Simulation summary

The (001) face of rutile HfO2 (19.4 Å thick film) was studied in vdW-DF-C09 (remark: doubtful: it includes the strain energy of another functional's geometry), where its surface energy equals 2.17 J/m^2.

Within DFT (PBE), the (010) face of C1 Hf1 N1 Zr1 (P2_1/m, no. 11) (6.5 Å thick film) (remark: doubtful: it includes the strain energy of another functional's geometry) is found to have a surface energy of 3.18 J/m^2.

Within rigid-ion Morse (force field), the (001) face of O4 Sn1 Zr1 (I4_1/amd, no. 141) (5.2 Å thick film) is found to have a surface energy of 3.15 J/m^2.

The (111) surface of Li3As (Pm-3m) (9.1 Å film) was studied in DFT (r2SCAN) (remark: doubtful: it includes the strain energy of another functional's geometry), where its surface energy equals 0.43 J/m^2.

The (11-20) face of Ga1 In1 N2 (P3m1, no. 156) (10.1 Å thick film) was studied in WC (remark: doubtful: it includes the strain energy of another functional's geometry), where its surface energy equals 1.39 J/m^2.

The (010) surface of LiSbSe2 (Cm) (5.7 Å film) was studied in DFT (PBE), where its surface energy equals 0.09 J/m^2.

Within MACE-MPA-0 (machine-learned potential), the (010) surface of GaAlSb2 (Cm) (8.2 Å film) is found to have a surface energy of 0.31 J/m^2.

Within WC, the (111) face of Fe (Fm-3m, no. 225) (9.8 Å thick film) (remark: doubtful) is found to have a surface energy of 3.08 J/m^2. When Fe (Im-3m) is measured, the mean surface energy is 1.95 J/m² (in ultra high vacuum or helium).

Within DFT (PBE), the (100) surface of LaNi2Ge2 (I4/mmm) (8.3 Å film) (remark: doubtful: it includes the strain energy of another functional's geometry) is found to have a surface energy of 1.18 J/m^2.

Within DFT (PBE), the (001) face of pyrite-type PdSe2 (6.2 Å thick film) is found to have a surface energy of 0.18 J/m^2.

The (010) face of As1 Ga1 In2 Sb2 (Cm, no. 8) (4.5 Å thick film) was studied in r2SCAN+D4 (remark: doubtful: it includes the strain energy of another functional's geometry), where its surface energy equals 0.48 J/m^2.

The (100) face of orthorhombic perovskite SrHfO3 (Pnma, no. 62) (8.7 Å thick film) was studied in vdW-DF-C09 (remark: doubtful: it includes the strain energy of another functional's geometry), where its surface energy equals 1.71 J/m^2.

The (110) face of S2 Ti1 (I-42d, no. 122) (9.5 Å thick film) was studied in DFT (PBEsol), where its surface energy equals 0.00 J/m^2.

The (100) surface of Pt2Si (I4/mmm) (7.9 Å film) was studied in DFT (PBEsol), where its surface energy equals 1.86 J/m^2.

The (10-10) face of Pd1 Te2 (P-3m1, no. 164) (10.6 Å thick film) was studied in SevenNet-0 (machine-learned potential), where its surface energy equals 0.15 J/m^2.

Within PET-MAD-S 1.6 (machine-learned potential), the (110) face of rock salt ZrN (8.1 Å thick film) is found to have a surface energy of 2.81 J/m^2.